Q: What does r2SCAN meta-GGA give for BaCd₂O₃ (barium cadmium oxide) (space group Pmmn)?
A: The avg. Bader vol. (Ba) is 23.3 Å³, the avg. Bader vol. (Cd) is 15.5 Å³ and the avg. Bader vol. (O) is 14.0 Å³.

Q: What does r2SCAN+rVV10 give for Tl₃CaPu₂Te₆ (thallium calcium plutonium telluride) (space group C2/m)?
A: The density of electronic states at εF is 0.35 per eV per atom.

Experimentally, NiAl2O4 (spinel, Fd-3m) has an optical gap of 3.34 eV (ceramic, 298 K, direct-transition plot, UV-Vis absorption).
Q: What does HSE06 hybrid DFT give for NiAl2O4 (space group Imma)?
A: The theoretical E_gap is 5.06 eV.

Q: What does r2SCAN meta-GGA give for ZrCuAuAl (space group P-6m2)?
A: The imaginary dielectric function ε2 (interband only) at 0.5 eV is 27, the imaginary dielectric function ε2 (interband only) at 0.75 eV is 34, the imaginary dielectric function ε2 (interband only) at 1 eV is 21, the imaginary dielectric function ε2 (interband only) at 1.25 eV is 21, the imaginary dielectric function ε2 (interband only) at 1.5 eV is 23 and the imaginary dielectric function ε2 (interband only) at 2 eV is 20.

Task: estimate the r2SCAN+rVV10 result for RuBi₄Br₂ (ruthenium bismuth bromide) (space group C2/m).
Answer: second-order elastic constant C46 0.1 GPa

Task: estimate the r2SCAN+rVV10 result for Nb₂PtSe₂S₄ (space group C2/m).
Answer: density of states at the Fermi level with spin-orbit coupling 0.14 per eV per atom

Q: What does r2SCAN meta-GGA give for Ca2Pd6Sn (space group C2/m)?
A: The density of states at the Fermi level with spin-orbit coupling is 0.28 per eV per atom.

Q: What does r2SCAN meta-GGA give for ZnInON (space group Pmc2₁)?
A: The electron occupation of the 3d subshell per zinc atom is 10, the occupied Zn 3d band centre relative to the VBM is -5.07 eV, the electron occupation of the 5s subshell per indium atom is 0.7, the occupied In 5s band centre relative to the VBM is -5.47 eV, the electron occupation of the 5p subshell per indium atom is 0.9 and the occupied In 5p band centre relative to the VBM is -3.42 eV.

Task: estimate the r2SCAN+rVV10 result for the 193Ir Mössbauer spectrum of Ba4IrCuZn2 (space group P-6m2).
Answer: isomer shift at Ir nuclei with respect to a metallic Ir absorber 1.44 mm/s

Q: What does r2SCAN meta-GGA give for intermetallic NbRh₃Ga₂ (space group P4/mmm)?
A: The imaginary dielectric function ε2 (interband only) at 0.5 eV is 18, the imaginary dielectric function ε2 (interband only) at 0.75 eV is 21, the imaginary dielectric function ε2 (interband only) at 1 eV is 25, the imaginary dielectric function ε2 (interband only) at 1.25 eV is 28, the imaginary dielectric function ε2 (interband only) at 1.5 eV is 27 and the imaginary dielectric function ε2 (interband only) at 2 eV is 25.

Q: What does r2SCAN meta-GGA give for BaGdF₅ (barium gadolinium fluoride) (space group C2/c)?
A: The Gd local moment is 6.87 μB.

Task: estimate the r2SCAN+SOC result for Hg3ZrS2Cl6 (space group P-3m1).
Answer: energy separation of the spin-split valence bands 0.00 meV, spin-splitting parameter α of the valence band 0.00 eV Å, conduction-electron spin splitting 0.00 meV and spin-splitting coefficient α for conduction electrons 0.00 eV Å

Q: What does r2SCAN meta-GGA give for intermetallic NbAu₄Zn (space group P4/mmm)?
A: The width of the hyperbolic region is 0.00 eV and the average interband ε₂ between 800 and 2500 nm is 40.

Task: estimate the r2SCAN meta-GGA result for Am₂O₂Cl (space group P3̄m1).
Answer: magnitude of CQ(Cl) 3.97 MHz and highest nuclear quadrupole resonance frequency of chlorine 1.98 MHz

Task: estimate the r2SCAN meta-GGA result for double perovskite Sr₂InIrO₆.
Answer: electron effective mass 4.60 m_0

Q: What does r2SCAN+rVV10 shifted to the HSE06 gap give for K₅PaS₅ (potassium protactinium sulfide) (space group C2/m)?
A: The refractive index na at 589 nm is 2.06, the refractive index n for 589 nm light polarised normal to (001) is 2.08 and the refractive index along the b axis at 589 nm is 2.10.

Task: estimate the r2SCAN+U shifted to the HSE06 gap result for K₂Co₃V₂O₈(OH)₂ (space group C2/m).
Answer: direct absorption edge (α = 1 μm⁻¹) 3.95 eV, theoretical energy difference ΔE (absorption onset minus band gap) 0.08 eV, direct absorption edge (α = 10 μm⁻¹) 4.09 eV, direct optical absorption coefficient α at λ = 589 nm 0.00 per μm and limiting efficiency of a 0.5-micrometre-thick solar cell based on the direct absorption spectrum 0.0 %

Q: What does r2SCAN+rVV10 give for Sn₃AsSe₂ (space group I4/mmm)?
A: The unscreened intraband plasma energy is 4.21 eV, the lowest principal unscreened plasma frequency is 2.26 eV, the lowest plasmon excitation energy is 15.79 eV, the solar absorptance αs (opaque) is 37 %, the fraction of daylight transmitted by a 10-nm-thick film is 10 % and the width of the hyperbolic region is 0.00 eV.

Q: What does r2SCAN meta-GGA give for intermetallic Ti₅Ga₃ (space group P6₃/mcm)?
A: The density of electronic states at εF is 0.47 per eV per atom.

Task: estimate the r2SCAN meta-GGA result for CaRu₂Zn₂C (calcium ruthenium zinc carbide) (space group P4/mmm).
Answer: plasma frequency 3.23 eV, Fermi-surface rms average of vF 3.58 ×10⁵ m/s, ρ·λ 19.6 ×10⁻¹⁶ Ω m², lowest Drude plasma frequency 2.97 eV, largest principal plasma frequency 3.71 eV and ρλ along the most favorable axis 18.6 ×10⁻¹⁶ Ω m²

Q: What does r2SCAN meta-GGA give for SrIrO3 (space group Cmcm)?
A: The largest sphere-integrated spin magnetisation is 0.40 μB and the relative energy of the lowest-lying non-altermagnetic spin structure (lowest altermagnet taken as zero) is -16 meV per magnetic atom.

Task: estimate the r2SCAN meta-GGA result for intermetallic Mg₂IrPt (space group Fm3̄m).
Answer: avg. Bader vol. (Mg) 4.8 Å³, avg. Bader vol. (Ir) 25.2 Å³ and avg. Bader vol. (Pt) 24.9 Å³

Q: What does r2SCAN meta-GGA give for Ti2Ni2Sn (space group Cmmm)?
A: The imaginary dielectric function ε2 (interband only) at 0.5 eV is 49, the imaginary dielectric function ε2 (interband only) at 0.75 eV is 47, the imaginary dielectric function ε2 (interband only) at 1 eV is 27, the imaginary dielectric function ε2 (interband only) at 1.25 eV is 21, the imaginary dielectric function ε2 (interband only) at 1.5 eV is 23 and the imaginary dielectric function ε2 (interband only) at 2 eV is 24.

Q: What does r2SCAN meta-GGA give for intermetallic Sr₂Ir₂Zn (space group Immm)?
A: The Ir-site μ_spin magnitude (incl. SOC) is 0.19 μB and the total spin mag. moment incl. SO coupling is 0.34 μB per formula unit.

Task: estimate the r2SCAN meta-GGA result for Co2PtSe4 (space group Fd-3m).
Answer: Co 3d partial density of states at the Fermi level per eV per Co atom 0.51, Pt 5d partial density of states at the Fermi level per eV per Pt atom 0.52 and Se 4p partial density of states at the Fermi level per eV per Se atom 0.31

Q: What does r2SCAN+rVV10 give for Na₃ScU₂Te₆ (sodium scandium uranium telluride) (space group C2/m)?
A: The largest sphere-integrated spin magnetisation is 2.75 μB.

Task: estimate the r2SCAN meta-GGA result for Na₂MnPuS₄ (sodium manganese plutonium sulfide) (space group P2/m).
Answer: electron mass 2° off the a-axis 19 m_0 and me*[010] 29 m_0

Q: What does r2SCAN+rVV10 give for La₄AuPTe₂ (space group P2/m)?
A: The real relative permittivity (n² − k²) at 633 nm is 3.2 and the imaginary dielectric function ε2(633 nm) is 4.6.

Q: What does r2SCAN meta-GGA give for Dy₂O₂S (space group P3̄m1)?
A: The B/G ratio is 1.82, the longitudinal wave velocity is 5.38 km s⁻¹, the transverse wave speed cT is 3.03 km s⁻¹, the mean sound velocity vm is 3.37 km s⁻¹, the Debye temperature (ΘD) is 396 K and the κ_min is 0.99 W m-1 K-1.

Task: estimate the r2SCAN+rVV10 result for KGdAu₂Sb₂ (potassium gadolinium gold antimonide) (space group P3̄m1).
Answer: volume per atom 27.7 Å³ per atom

Q: What does HSE06 hybrid DFT give for Sr₂FeNbO₆ (strontium iron niobium oxide) (space group P4/mmm)?
A: The theoretical minimum direct band gap is 3.21 eV.

Task: estimate the r2SCAN+rVV10 result for Rb₂CaCdCl₆ (rubidium calcium cadmium chloride) (space group Fm3̄m).
Answer: electron occupation of the 4p subshell per rubidium atom 6.0, occupied Rb 4p band centre relative to the VBM -8.69 eV, electron occupation of the 4d subshell per cadmium atom 10, occupied Cd 4d band centre relative to the VBM -6.29 eV, electron occupation of the 3p subshell per chlorine atom 5.8 and occupied Cl 3p band centre relative to the VBM -1.03 eV